DFT results

r2SCAN+rVV10 predicts that acetic acid adsorbed on H-passivated Si(100)-2×1 with each dimer atom bonded to one H (surface cell area 1.18 nm²) has a shortest distance from the molecule's O to the surface's Si of 3.16 Å.
r2SCAN+rVV10 gives tricarbonyl(trimethylenemethane)ruthenium adsorbed on a full inhibitor layer of CF3COOH (bound by CF3COOH + NH2* → C2O2F3* + NH3; 3.4 per nm²), less one molecule per cell, on amorphous Si3N4 surface with 4.3 NH2 nm⁻² and 4.3 NH nm⁻² (surface cell area 1.16 nm²) (remark: one patch of a glass that a learned potential made; the slab has a lower form) a shortest distance from the molecule's O to the surface's Si of 3.26 Å, a height of the precursor's Ru above the undisturbed layer's top heavy atom of -0.4 Å and a net Bader charge of the adsorbed molecule of 0.01 e.